trigonal Sn<sub>2</sub>PtS<sub>3</sub>Se<sub>3</sub> [P3m1, trigonal], Sb<sub>Sn</sub> defect (site 2 of 2), site fraction 1/8; r2SCAN+rVV10 (remark: doubtful: it includes the strain energy of another functional's geometry); energy of substitution: 1.09 eV